Simulation summary

PBEsol predicts that the neutral O vacancy (next to 3 Al) in Al₄SiO₈ [No. 12] (26-atom cell, from the pure elements) has a ΔEf of 6.3 eV.
PBE+D3(BJ) predicts that the neutral S vacancy (next to 3 Sn) in SnPt₃S₂Se₆ [No. 156] (36-atom cell, from the pure elements) (remark: doubtful: it relaxed to a cell whose proportions differ from the given one's by over 8%) has a ΔEf of 1.6 eV.
LDA gives a neutral Pt vacancy (next to 2 S and 4 Se) in a sheet of Pt3SSe5 (27-atom cell, from the pure elements) a ΔEf of 3.0 eV.
PBE predicts that a neutral interstitial F atom in Li₁₆Nb₂N₈O [No. 148] (27-atom cell, from the pure elements) has a ΔEf of -2.2 eV.
PBEsol predicts that a neutral C-on-N antisite (site 1 of 2) in Ti₄CN₃ [No. 65] (32-atom cell, from the pure elements) has a ΔEf of 2.0 eV.
PET-OMat-S (machine-learned potential) predicts that a neutral Si-on-W antisite (next to 4 Ge and 6 Si) in W2Mo2Ge3Si5 [Pm] (24-atom cell, from the pure elements) has a ΔEf of 3.8 eV.
PBEsol predicts that the neutral O vacancy in alpha-lithium aluminium oxide (under -0.75% of biaxial strain in the (0001) plane ({111} on the underlying cubic axes), 28-atom cell, from the pure elements) has a ΔEf of 6.9 eV.
r2SCAN gives a neutral interstitial Li atom in GeSi₂ [No. 8] (36-atom cell, Ge-rich) (remark: doubtful: it includes the strain energy of another functional's geometry) a ΔEf of 0.3 eV.
PET-OMat-S (machine-learned potential) predicts that a neutral interstitial C atom in Nb₂MoN₃ [No. 63] (36-atom cell, from the pure elements) has a ΔEf of 4.4 eV.
MACE-MPA-0 (machine-learned potential) gives neutral interstitial C in TiWAlC [No. 164] (32-atom cell, from the pure elements) a ΔEf of 0.8 eV.
TPSS gives a neutral Si-on-Co antisite (next to 6 Co, 1 Ge and 6 Si) in ordered CoGe₀.₂₅Si₀.₇₅ [No. 146] (32-atom cell, from the pure elements) (remark: doubtful: it includes the strain energy of another functional's geometry) a ΔEf of 3.4 eV.
MACE-MPA-0 (machine-learned potential) predicts that the neutral N vacancy in ordered Ta₀.₅Nb₀.₅N [No. 187] (36-atom cell, from the pure elements) has a ΔEf of 3.4 eV.